First-principles data

Q: What does GGA-PBEsol give for mohite (dicopper tin trisulfide) ((100) biaxial strain, ε∥ = +1.6%, ε⊥ = 0)?
A: The mean distance to the nearest neighbour is 2.320 Å, the shortest distance from Sn to its first shell of neighbours is 2.432 Å and the longest distance from Sn to its first shell of neighbours is 2.543 Å.